First-principles data

When the V_Si–F complex in CoSi (cobalt monosilicide) (space group P2₁3, No. 198) (F coordinated by 6 Co and 3 Si) is calculated with r2SCAN, the nearest F–Co separation is 2.10 Å, the nearest F–Si separation is 2.64 Å and the F offset from the closest perfect-lattice Si position (a vacancy) is 0.41 Å.